Computed values

formula; system; functional; remark; result
aluminum-doped wurtzite ZnO (8.33% of the cation sites) with 4.17% compensating cation vacancies; σ = 0, Zn42Al4O48 SQS (one configuration), lowest path found for P reversal of 48 f.u., no constraint on the path; HSE06 on r2SCAN+rVV10 geometries; not checked against measurements; switching barrier Eb 39.5 meV per formula unit
rock salt Al0.67Sc0.33N with As on 4.17% of the anion sites; no applied stress, one SQS realization with cell contents Al32Sc16N46As2; LDA; the same calculation in r2SCAN+rVV10 missed its lab check; relative energy (wurtzite phase = 0) 102.8 meV per formula unit
adsorbate-free GaAs(110); "reaction Bi(CH3)3(g) → Bi(CH3)2* + CH3* (dissociative adsorption; Bi(CH3)2 goes to the As atom and CH3 to the Ga atom) at two bonded surface atoms (bare Ga and bare As), 1.35 nm² supercell"; RPBE//r2SCAN+rVV10; not checked against measurements; "E_ads of the unreacted molecule (negative = bound) 0.05 eV; reaction energy from separated reactants to product -0.39 eV"
Zr adatom on free-standing 1H-WS2 monolayer with a WS_6 vacancy, one W removed with all six nearest S; at the first-order saddle point of the penetration path; r2SCAN+rVV10; -; "distance from the sheet's mid-plane 0.00 Å; net atomic charge of Zr from Bader analysis 1.31 e; atomic moment of zirconium by Hirshfeld analysis 0.30 μ_B; net spin moment 2 μ_B; shortest Zr-W distance 3.03 Å; sheet deformation energy 0.35 eV"